Computed values

[PBEsol ΔSCF on r2SCAN+rVV10 geometries] clean Cu(111), C atom (bonded to 3 H and C) of intact adsorbed AlH3(NEtMe2), adsorbed at an areal density of 1.14/nm² (remark: not checked against measurements; at best metastable, as a reacted form is lower; the hole is probably overscreened in this small cell; a charge-transfer final state, so the main line may lie higher): core-level C 1s binding-energy shift (relative to C bonded to 3 H and C in gaseous AlH3(NEtMe2), after adding the adsorbate-free surface's work function) = -0.14 eV
[HSE] hexagonal boron nitride, beryllium atom occupying a boron lattice site adjacent to a carbon atom occupying a nitrogen lattice site (Be_B–C_N), at the measured lattice, charge +1, spin 1/2, about Cs symmetry, nucleus: B with 3 N at 1.44 to 1.46 Å, 1.46 Å from the atom with the most spin, mean of 2 alike, the lower in isotropic coupling's size of 2 such: nuclear quadrupole coupling constant of ¹¹B = 3.74 MHz, η_Q = 0.12, spin-up minus spin-down electron count in the atom's Voronoi cell = 0.004 electrons, spin-up minus spin-down s occupation in the atom's PAW sphere = -0.002 electrons, PAW-sphere p spin population of the atom = -0.002 electrons